DFT results

LAK on r2SCAN geometries predicts that an In atom (neighbours O at 2.01, 2.03, 2.17 and 2.54 Å; H at 1.82 Å; nearest metal Ga at 2.97 Å; 1.62 Å from the defect) at an O vacancy holding one H (charge 0; as H on metal; the missing O was bonded to 2 In, 1 Ga and 1 Zn; nearest metals In at 1.6 Å, Ga at 2.3 Å, Zn at 2.3 Å, In at 2.4 Å and Ga at 3.4 Å) in amorphous InGaZnO4 (cooled at 3 K/ps) (remark: a learned potential made the glass; it may ionize in a larger cell; this form is never the stable one in HSE06) has a net s spin on the atom (in its PAW sphere) of -0.003 electrons, a net p spin on the atom (in its PAW sphere) of -0.001 electrons and a net d spin on the atom (in its PAW sphere) of 0.008 electrons.